HISS gives interstitial H near the interface of nitrided SiO2 on 4H-SiC(11-20) (5.3 Å into the 4H-SiC from interface 2, bonded to 1 C + 1 Si at charge +1, bonded to 4 Si at charge -1) (remark: one site in one model; shallow levels aren't counted; its depth differs with its charge) a stable charge state q at E_F = E_V (4H-SiC) of 1 e and a q(E_F = E_C), 4H-SiC of -1 e.